[ωB97M-V/SMD//B3LYP-D4] aqueous cleavage of the Si-O bond of Si(CH3)2(CH2OC(O)(C(CH3)(=CH2)))-OCH2CH3 by OH⁻, plus 3 explicit H2O, etchant conc. 1 M, proceeding associatively (remark: this method missed its lab check): Gibbs energy of the reactant complex relative to the separated reactants (25 °C) = 29.3 kJ/mol, Gibbs energy of the first transition state relative to the separated reactants (Si-O forms and H transfer, 25 °C) = 53.8 kJ/mol, Gibbs energy of the intermediate relative to the separated reactants (adduct, 25 °C) = 42.8 kJ/mol, Gibbs energy of the second transition state relative to the separated reactants (Si-O breaks, 25 °C) = 55.5 kJ/mol, Gibbs energy of the product complex relative to the separated reactants (25 °C) = -2.7 kJ/mol
[HISS] α-Al2O3 (space group R-3c), interstitial H, net spin 1 μB at charge 0 and 0 μB at charge -1 (remark: one charge is never the lowest (negative U); such barriers missed their lab check, and real ones can be far lower): classical capture barrier from the configuration-coordinate curves (electron capture at charge 0) = 0.19 eV, Marcus capture barrier (electron capture at charge 0) = 0.13 eV, Marcus capture barrier (hole capture at charge -1) = 0.77 eV
[LAK on r²SCAN geometries] a-InGaZnO (In:Ga:Zn = 1:3:2), O atom (bonded to 1 In and 2 Ga at 1.82 to 2.17 Å), pristine structure from quench run 5 (remark: such values missed their lab check; a learned potential made the glass): quadrupole coupling C_Q of ¹⁷O = 4.02 MHz
[DD-RSH-CAM] triclinic ordered Hf0.5Zr0.5O2 (space group P-1, No. 2), Na_i, ordered alloy (remark: a lower state may be missing; the carriers may be the host's own; this method missed its lab check on levels): zero phonon line (hole capture at charge 0) = 5.80 eV, relaxation energy (hole capture at charge 0) = 1.05 eV, emission peak if radiative (hole capture at charge 0) = 4.75 eV, emission width at 300 K (hole capture at charge 0) = 0.67 eV
[hybrid DFT (HSE06)] diamond cubic Si (space group Fd-3m), interstitial Y, charge 0, spin 3/2, about Td symmetry, nucleus: Si with 4 Si at 2.35 Å, 9.73 Å from the atom with the most spin, mean of 12 alike (remark: the ground state is unsure; probably depends on the cell's size; the isotropic part lacks core polarization): isotropic ²⁹Si hyperfine coupling a = -3.81 MHz, axial ²⁹Si hyperfine coupling b (A∥ = a + 2b) = -0.05 MHz
[transition-state theory on r²SCAN+rVV10] hydroxylated h-La2O3(0001) with 10.0 OH/nm², reaction O-H* + HfCl4 → O-HfCl3* + HCl (first ligand exchange), 1.20 nm² surface cell (remark: this method missed its lab check on barriers; a higher saddle may lie on the way; a lower path may exist; other bonds change too; the saddle may be that of another motion): log10 of the rate constant of crossing the barrier in s⁻¹ (from the adsorbed state, 100 °C) = -13.8, log10 of the rate constant of crossing the barrier in s⁻¹ (from the adsorbed state, 200 °C) = -8.2, log10 of the rate constant of crossing the barrier in s⁻¹ (from the adsorbed state, 300 °C) = -4.5, log10 of the rate constant of crossing the barrier in s⁻¹ (from the adsorbed state, 400 °C) = -1.9
[rev-vdW-DF2] reaction AlCl3(g) → 1/2 [AlCl3]2(g) (remark: this method missed its lab check, putting depositions too far uphill): electronic reaction energy = -0.63 eV, reaction free energy with each gas at 1 bar (200 °C) = -0.22 eV, reaction free energy with each gas at 1 bar (300 °C) = -0.14 eV, reaction free energy with each gas at 1 bar (400 °C) = -0.06 eV
[rev-vdW-DF2] RhCl(CO)2(ads) → Rh(CO)2(ads) + Cl(ads) on RhAl(110) with mixed Al/Rh termination (remark: this method puts whole depositions too far uphill): reaction energy (each species adsorbed separately) = -0.73 eV
[DFT (r2SCAN)] non-crystalline InGaZnO4, Ga atom (bonded to 4 O; 2.82 Å from the defect) at an O vacancy (charge 0; the missing O was bonded to 1 In, 2 Ga and 1 Zn; nearest metals In at 1.6 Å, Zn at 2.0 Å, Ga at 2.3 Å, Ga at 2.5 Å and Ga at 2.8 Å) (remark: such values missed their lab check; a learned potential made the glass): quadrupole coupling C_Q of ⁷¹Ga = 13.1 MHz, field-gradient asymmetry η = 0.44
[CCSD(T)//ωB97X-D3(BJ)] gas-phase dissociative electron attachment e⁻ + InH2(OEt) → InH2⁻ + OEt (remark: not checked against measurements; a structure keeps a stray imaginary mode): thermochemical threshold energy at 0 K = 2.03 eV
[transition-state theory on rev-vdW-DF2//r²SCAN+rVV10] amorphous SiO2 with 4.1 OH per nm², etch step (*O)3SiF + CF2(g) → (*O)2SiF-CF2-*O (CF2 inserting into the Si-O back bond), at a site with one Si that starts bonded to F at 1.56, O at 1.61, O at 1.62 and O at 1.63 Å, whose 1.61 Å bond breaks, 1.45 nm² cell (remark: r2SCAN+rVV10 missed its lab check on barriers; one patch of a glass that a learned potential made; one site of one small amorphous model; the surface is metastable, as it has a lower form): log10 of the rate of crossing the barrier in s⁻¹ (from the gas at 1 Torr, per free site, 25 °C) = -2.8, log10 of the rate of crossing the barrier in s⁻¹ (from the gas at 1 Torr, per free site, 250 °C) = -1.4, log10 of the rate of crossing the barrier in s⁻¹ (from the gas at 1 Torr, per free site, 600 °C) = -0.5, log10 of the rate constant of crossing the barrier in s⁻¹ (from the adsorbed state, 25 °C) = 2.2, log10 of the rate constant of crossing the barrier in s⁻¹ (from the adsorbed state, 250 °C) = 5.9, log10 of the rate constant of crossing the barrier in s⁻¹ (from the adsorbed state, 600 °C) = 7.8
[PBE0-D3(BJ)//ωB97X-D3(BJ)] gaseous Bi(NH2)2, name: diamidobismuth (remark: not checked against measurements): vertical ionization energy = 6.92 eV, adiabatic ionization energy = 6.56 eV, vertical electron affinity = 0.55 eV, adiabatic electron affinity = 1.06 eV, anion vertical detachment energy = 1.21 eV
[DFT (r2SCAN)] a-InGaZnO (In:Ga:Zn = 1:1:2), Zn atom (bonded to 4 O; to 5 O without the defect; 2.40 Å from the defect) at an O vacancy holding one H (charge +1; as H on metal; the missing O was bonded to 1 In, 1 Ga and 1 Zn; nearest metals Ga at 1.6 Å, In at 2.1 Å, Zn at 2.4 Å, Zn at 3.2 Å and Zn at 3.3 Å) (remark: not checked against measurements; a learned potential made the glass; without the cell's charged background, about 0.2 eV higher per unit of positive charge; with the core hole its sign may differ): initial-state Zn 1s binding-energy shift (relative to its element's mean in the defect-free film) = 0.36 eV, initial-state Zn 1s binding-energy shift (relative to the same atom without the defect) = 0.49 eV
[LAK on r²SCAN geometries] amorphous In-Ga-Zn oxide (In:Ga:Zn = 5:1:6), Zn atom (bonded to 4 O at 1.95 to 2.04 Å) (the lower in coupling of 2 such), defect-free, quenched sample 4 (remark: such values missed their lab check; a learned potential made the glass): quadrupole coupling C_Q of ⁶⁷Zn = 10.5 MHz
[PBE0-D3(BJ) on r²SCAN+rVV10 geometries] H12Si108 model of a-Si:H with 10% H, one Ne atom, bottleneck in one amorphous cell, ringed by 16 Si atoms, centred 1.38 Å from the closest atom of the unperturbed matrix, shortest contact d(Ne–H) = 2.00 Å (remark: not checked against measurements; a learned potential made the glass): barrier to permeation (highest point of the easiest path through the glass, relative to the free gas) = 0.96 eV, barrier to diffusion (highest point of the easiest path through the glass, relative to the lowest site) = 0.93 eV
[a collision-limit estimate on PBE0-D3(BJ)] gas-phase reaction Co(thd)2 → Co(thd) + thd, thd: 2,2,6,6-tetramethyl-3,5-heptanedionato (remark: not checked against measurements): log10 of an upper bound on the high-pressure rate constant in s⁻¹ (200 °C) = -28.5, log10 of an upper bound on the high-pressure rate constant in s⁻¹ (300 °C) = -19.7, log10 of an upper bound on the high-pressure rate constant in s⁻¹ (400 °C) = -13.5